Formula & Symmetry & Case & Theory & Result \\
\hline
monoclinic BaZn$_{2}$ & C2/c, no. 15 & (20$\bar{1}$) slab, terminated by Zn over Ba & DFT (r2SCAN) & change in distance of the outermost Zn atoms from the slab midplane on relaxation -0.36 Å \\
monoclinic lithium tetrachlorogallate (LiGaCl$_{4}$) & P2$_{1}$/c, no. 14 & (010) slab, terminated by 2 Cl (out of GaCl$_{3}$) over GaCl (out of GaCl$_{3}$), Cl, Li, Li, Cl, GaCl$_{3}$, GaCl$_{3}$ and Cl, from the bulk band edges & DFT (r2SCAN) & IP 8.45 eV \\